BEEF-vdW on rev-vdW-DF2 geometries run on pristine m-HfO2(001), ordered monolayer of the carboxylic acid C7H5F9O2 (R-COOH → RCOO* + H*, R = 1H,1H,2H,2H-perfluorohexyl, H* on a surface anion), 2.53 molecules per nm², 2 per cell (remark: not checked against measurements; the surface may rebuild to a lower form; includes a rearrangement of the surface) finished: per-molecule reaction energy ΔEr (from the uncoated surface and gaseous reactant, ΔEr < 0 favorable) = -2.61 eV
BEEF-vdW on rev-vdW-DF2 geometries run on bare (0001) surface of θ-TaN ending in an Ta layer, ordered monolayer of the amine C10H6F17N (R-NH2 → RNH2*, R = 1H,1H,2H,2H-perfluorodecyl), 3.36 molecules per nm², 1 per cell (remark: not checked against measurements; the uncoated surface has a lower, rebuilt form) finished: per-molecule reaction energy ΔEr (from the uncoated surface and gaseous reactant, ΔEr < 0 favorable) = -1.87 eV
BEEF-vdW on rev-vdW-DF2 geometries run on clean titanium (0001) surface, ordered monolayer of the amine C18H39N (R-NH2 → RNH2*, R = octadecyl), 3.85 molecules per nm², 2 per cell (remark: not checked against measurements; r2SCAN+rVV10's magnetism here may be an artefact; without spin, though the layer may be magnetic) finished: per-molecule reaction energy ΔEr (from the uncoated surface and gaseous reactant, ΔEr < 0 favorable) = -1.99 eV
BEEF-vdW on rev-vdW-DF2 geometries run on clean hexagonal La2O3(0001) slab, ordered monolayer of the carboxylic acid C11H5F17O2 (R-COOH → RCOO* + H*, R = 1H,1H,2H,2H-perfluorodecyl, H* on a surface anion), 3.74 molecules per nm², 2 per cell (remark: not checked against measurements; includes a rearrangement of the surface) finished: per-molecule reaction energy ΔEr (from the uncoated surface and gaseous reactant, ΔEr < 0 favorable) = -2.67 eV
r²SCAN+rVV10 on rev-vdW-DF2 geometries run on bare tetragonal SrTiO3(001), SrO-ended, ordered monolayer of the amine C8H19N (R-NH2 → RNH2*, R = octyl), 3.3 molecules per nm², 1 per cell (remark: not checked against measurements) finished: per-molecule reaction energy ΔEr (from the uncoated surface and gaseous reactant, ΔEr < 0 favorable) = -1.39 eV
optB88-vdW on rev-vdW-DF2 geometries run on unfunctionalized AlN(10-10), ordered monolayer of the phosphonic acid C12H24F3O3P (R-PO(OH)2 → RPO3H* + H*, R = 12,12,12-trifluorododecyl, H* on a surface anion), 4.32 molecules per nm², 2 per cell (remark: not checked against measurements; protons moved, so the layer isn't quite the equation's product; the molecules pull a cation off the surface, and may etch it) finished: per-molecule reaction energy ΔEr (from the uncoated surface and gaseous reactant, ΔEr < 0 favorable) = -7.18 eV
optB88-vdW on rev-vdW-DF2 geometries run on clean aluminum (111) surface, ordered monolayer of the carboxylic acid C19H38O2 (R-COOH → RCOO* + ½ H2, R = octadecyl), 4.84 molecules per nm², 1 per cell (remark: not checked against measurements; a thicker slab binds a little more weakly) finished: per-molecule reaction energy ΔEr (from the uncoated surface and gaseous reactant, ΔEr < 0 favorable) = -3.94 eV
BEEF-vdW on rev-vdW-DF2 geometries run on clean platinum (111) surface, ordered monolayer of the alcohol C12H26O (R-OH → RO* + ½ H2, R = dodecyl), 4.28 molecules per nm², 2 per cell (remark: not checked against measurements) finished: per-molecule reaction energy ΔEr (from the uncoated surface and gaseous reactant, ΔEr < 0 favorable) = -0.10 eV, substrate work function before coating = 5.92 eV
r²SCAN+rVV10 on rev-vdW-DF2 geometries run on bare ZrN(100), ordered monolayer of the carboxylic acid C7H6O2 (R-COOH → RCOO* + ½ H2, R = phenyl), 3.82 molecules per nm², 2 per cell (remark: not checked against measurements) finished: per-molecule reaction energy ΔEr (from the uncoated surface and gaseous reactant, ΔEr < 0 favorable) = -3.54 eV, substrate work function before coating = 2.28 eV
r²SCAN+rVV10 on rev-vdW-DF2 geometries run on clean iridium (111) surface, ordered monolayer of the phosphonic acid C6H7O3P (R-PO(OH)2 → RPO3H* + ½ H2, R = phenyl), 4.49 molecules per nm², 2 per cell (remark: not checked against measurements; a thicker slab probably binds a little more strongly) finished: per-molecule reaction energy ΔEr (from the uncoated surface and gaseous reactant, ΔEr < 0 favorable) = -1.87 eV
optB88-vdW on rev-vdW-DF2 geometries run on clean nickel (111) surface, ordered monolayer of the carboxylic acid C7HF5O2 (R-COOH → RCOO* + ½ H2, R = pentafluorophenyl), 3.21 molecules per nm², 2 per cell (remark: not checked against measurements) finished: per-molecule reaction energy ΔEr (from the uncoated surface and gaseous reactant, ΔEr < 0 favorable) = -1.55 eV
optB88-vdW on rev-vdW-DF2 geometries run on 4H-SiC(0001), with one OH on each top Si atom, ordered monolayer of the aminosilane C15H33NSi (O-H* + R-SiMe2(NMe2) → O-SiMe2R* + HNMe2, R = undec-10-enyl), 2.04 molecules per nm², 1 per cell (remark: not checked against measurements; on the hexagonally stacked one of this polytype's two terraces; the reference surface relaxed to a lower form) finished: per-molecule reaction energy ΔEr (from the uncoated surface and gaseous reactant, ΔEr < 0 favorable) = -1.36 eV